DFT results

1. monoclinic Ti3TaSi3Ge (Pm): PET-OMat-S (machine-learned potential) compression modulus 154 GPa
2. rhombohedral NbTaP2 (R-3m): PET-OMAD-S (machine-learned potential) compression modulus 187 GPa
3. SnGeO3 (C2/c): MACE-MPA-0 (machine-learned potential) compression modulus 53 GPa
4. MgHg3ZnTe5 (Cm): SevenNet-l3i5 (machine-learned potential) compression modulus 36 GPa
5. L12 yttrium trialuminide: r2SCAN compression modulus 81 GPa
6. rock-salt InSb (Fm-3m): SevenNet-l3i5 (machine-learned potential) compression modulus 49 GPa; vs experiment: InSb (zincblende, F-43m): bulk modulus = 47 GPa
7. full-Heusler SnFe2V: r2SCAN (remark: not the ground state; doubtful) compression modulus 134 GPa
8. cubic antiperovskite PdCu3N: SevenNet-0 (machine-learned potential) compression modulus 140 GPa
9. trigonal Se (P3121): PET-MAD-S 1.6 (machine-learned potential) compression modulus 8 GPa; vs experiment: bulk modulus = 9.1 GPa (hexagonal, 298 K)
10. trigonal Zn2SSe (P3m1): PET-MAD-S 1.6 (machine-learned potential) compression modulus 67 GPa
11. monoclinic NiPtZr2Si4 (Pm): PET-OMat-S (machine-learned potential) compression modulus 145 GPa
12. hcp aluminium: r²SCAN+rVV10 compression modulus 90 GPa; vs experiment: Al (fcc, Fm-3m): bulk modulus = 76 GPa (298 K, from elastic constants)